vertical WSSe/MoTeS heterostructure of monolayers by r²SCAN+rVV10 with HSE06 band edges (remark: this method failed a lab check: barrier for holes) => valence band offset of MoTeS with respect to WSSe -0.951 eV
Ag(001) coating on B-type pentoxide-type Ta2O5(110) by r²SCAN+rVV10 => interfacial distance 2.17 Å
tetragonal Ta5Si3(211)/rhombohedral Pt2Te3(0001) by r²SCAN+rVV10 => work per unit area to separate the interface into two free surfaces 1.40 J/m2, shortest interatomic distance across the interface 2.68 Å, CPD -0.33 eV
film of Ir on ZnSe(001) by r2SCAN meta-GGA => interface energy E_int 1.86 J/m2
Hg0.25Zn0.5625Cd0.1875S0.5625Se0.25Te0.1875/Zn0.6875Mg0.3125Se on GaAs(001) by HSE06+SOC => conduction band offset of Zn0.6875Mg0.3125Se with respect to Hg0.25Zn0.5625Cd0.1875S0.5625Se0.25Te0.1875 0.748 eV, valence band offset of Hg0.25Zn0.5625Cd0.1875S0.5625Se0.25Te0.1875 with respect to Zn0.6875Mg0.3125Se 0.602 eV, calculated band gap Eg of Hg0.25Zn0.5625Cd0.1875S0.5625Se0.25Te0.1875 1.241 eV, calculated band gap Eg of Zn0.6875Mg0.3125Se 2.591 eV
film of AuSn on CdS(10-10) by r²SCAN with HSE06 band edges (remark: this method failed its lab check) => electron injection barrier 0.32 eV, hole injection barrier 1.84 eV
tetragonal MgSiAs2(110)/tetragonal AgGaS2(110) heterointerface, coincidence cell 2 by r²SCAN+rVV10 with dielectric-dependent hybrid r²SCAN band edges (remark: this method missed its lab check) => valence band offset of MgSiAs2 with respect to AgGaS2 0.94 eV, conduction band offset of MgSiAs2 with respect to AgGaS2 0.26 eV
cubic InSb(100)/chalcopyrite AgInTe2(001) heterointerface, coincidence cell 2 by r²SCAN+rVV10 with HSE06 band edges (remark: not checked against measurements) => valence band offset of InSb with respect to AgInTe2 0.16 eV, conduction band offset of InSb with respect to AgInTe2 -0.55 eV
hexagonal MoSe2(0001)/tetragonal NbO2(100) heterointerface by r²SCAN+rVV10 with HSE06 band edges => valence band offset of MoSe2 with respect to NbO2 0.17 eV, conduction band offset of MoSe2 with respect to NbO2 0.05 eV
film of NbAl3 on In2AsP(001) by r2SCAN meta-GGA => interface energy E_int 0.71 J/m2
tetragonal AgInS2(110)/tetragonal ZnGeAs2(110) heterointerface by HSE06 hybrid DFT (remark: not checked against measurements) => valence band offset of AgInS2 with respect to ZnGeAs2 -0.98 eV, conduction band offset of AgInS2 with respect to ZnGeAs2 -0.57 eV
Zn impurity in Co at T = 550 K by r2SCAN meta-GGA => ΔG_seg at grain boundaries -0.224 eV, segregation energy at the most favorable site -0.401 eV, solute misfit volume 1.928 Å^3
scheelite-type CaWO4(001)/orthorhombic LaBO3(101) heterointerface by r²SCAN+rVV10 with HSE06 band edges => valence band offset of CaWO4 with respect to LaBO3 -0.51 eV, conduction band offset of CaWO4 with respect to LaBO3 -1.66 eV
cubic InSb(110)/cubic MgAl2O4(110) heterointerface by r²SCAN+rVV10 with HSE06 band edges => valence band offset of InSb with respect to MgAl2O4 3.47 eV, conduction band offset of InSb with respect to MgAl2O4 -3.71 eV
hexagonal C(0001) on top of orthorhombic InOF(100) by r²SCAN+rVV10 with HSE06 band edges (remark: this method failed a lab check: a barrier's change between two metals on one substrate) => electron injection barrier 0.09 eV, hole injection barrier 3.05 eV
Pnma GeSe(100) on Cmcm BaCu4S3(011) by r²SCAN+rVV10 with HSE06 band edges => valence band offset of GeSe with respect to BaCu4S3 0.06 eV, conduction band offset of GeSe with respect to BaCu4S3 0.53 eV